{"formula": "knebelite (MnFeSiO4)", "case": "couplings: orders-hse06, transition: Néel, kelvin: 300", "xc": "UppASD on a fit to orders in HSE06", "Néel temperature that the spin dynamics takes [K]": 64}
{"formula": "NdFeO3", "sg": "Pnma", "xc": "UppASD on a fit to orders in HSE06", "Néel temperature that the spin dynamics takes [K]": 744, "frequency of the highest magnons at 300 K [THz]": 16.9, "width of the highest magnons' line at 300 K [THz]": 1.2}